DFT results

r2SCAN run on Zr2Se3S3 (001) surface [P2_1/m] finished: surface energy = 0.04 J/m²
r2SCAN run on nickel(II) tungstate (NiWO4) [P2/c] finished: density = 8.00 g/cm³, energy above competing phases = -60 meV/atom